NaCl-type CsCl, K<sub>Cs</sub>, 1 in 16 by PBEsol -> energy of substitution 0.19 eV
MgZn3O4 (Amm2), Mn substituting for Zn (site 1 of 2), 1 in 12 by PBE -> energy of substitution 0.24 eV
filled skutterudite EuRu<sub>4</sub>P<sub>12</sub>, Os<sub>Ru</sub>, 1 in 8 by r2SCAN (remark: doubtful: it includes the strain energy of another functional's geometry) -> energy of substitution 0.28 eV
Ag<sub>6</sub>SnSb (Pmm2, #25), In<sub>Sn</sub>, 1 in 4 by PBE -> energy of substitution -0.12 eV
ordered Sn<sub>0.875</sub>Si<sub>0.125</sub> (P-43m, #215), Sb<sub>Si</sub>, 1 in 4 by r2SCAN+D3(BJ) -> energy of substitution -0.10 eV
ordered GaSe<sub>0.75</sub>S<sub>0.25</sub> (P3m1, #156), P<sub>Se</sub> (site 2 of 3), 1 in 12 by LDA (remark: doubtful: it includes the strain energy of another functional's geometry) -> energy of substitution 1.49 eV
Zr<sub>2</sub>CSn MAX phase (P6<sub>3</sub>/mmc, #194), Cl<sub>C</sub>, 1 in 8 by PET-MAD-S 1.6 (machine-learned potential) -> energy of substitution 1.02 eV
InB<sub>3</sub>P<sub>2</sub>Sb<sub>2</sub> (R3m, #160), Sn<sub>In</sub>, 1 in 4 by PET-OMat-S+D3(BJ) (machine-learned potential) -> energy of substitution 0.25 eV
MgScGaO4 (R3m), In substituting for Mg, 1 in 4 by r2SCAN -> energy of substitution 4.61 eV
Al<sub>6</sub>C<sub>3</sub>N<sub>2</sub> (R-3m, #166), Cl<sub>N</sub>, 1 in 6 by PBE (remark: doubtful) -> energy of substitution 3.87 eV
LaAlO<sub>3</sub> (I4/mcm, #140), Pb<sub>Al</sub>, 1 in 8 by SevenNet-0 (machine-learned potential) -> energy of substitution 8.42 eV
InGaAsSb (R3m), Sn substituting for As, under +1.5% of biaxial strain in the (0001) plane (on the ordered crystal's own axes), 1 in 7 by PET-MAD-S 1.6 (machine-learned potential) -> energy of substitution 0.71 eV